compound  symmetry  theory  mean interband ε2 from 800 to 2500 nm
Ga2CrTe4  P-3m1, No. 164  r2SCAN+rVV10  4.2
Ba2Ir3Al9  Cmcm, No. 63  r2SCAN  20
Ca3Cu2Ge4  C2/m, No. 12  r2SCAN  15
Y2Pt3CuSn4  P-4m2, No. 115  r2SCAN  23
U3Fe2Si7  Cmmm  r2SCAN  35
Zr3Pt12Ga  P4/mmm, No. 123  r2SCAN  23
La5In  P-62m, No. 189  r2SCAN  62
Li2Nd2Si3  Cmcm, No. 63  r2SCAN  22
La2Y2CSb2  I4/mmm  r2SCAN+rVV10  14
CaFe2Si2B  P4/mmm, No. 123  r2SCAN  26
SrIrSb2  Cmcm, No. 63  r2SCAN+rVV10  28
Sr3CaCu  Pm-3m, No. 221  r2SCAN  25
La4PTe2Se  P2/m, No. 10  r2SCAN+rVV10  16
Pd8Zn2P  P4/mmm, No. 123  r2SCAN  37
PrRhGe  Pnma, No. 62  r2SCAN  37
Hf3ZnN  Cmcm, No. 63  r2SCAN  19
Pt3AlB  R-3c, No. 167  r2SCAN  12
PrCuSb2  P4/nmm, No. 129  r2SCAN  18
ordered PtZn2Ga0.5Al0.5  P-6m2, No. 187  r2SCAN  13
Pd6GaSn2  P-62m, No. 189  r2SCAN  12
Hf11Ga10  I4/mmm, No. 139  r2SCAN  38
Ti4CuC3  P6_3/mmc, No. 194  r2SCAN  34
La3Zn4Ge4  Immm, No. 71  r2SCAN  24
NbRh2Zn  Pmmn, No. 59  r2SCAN  31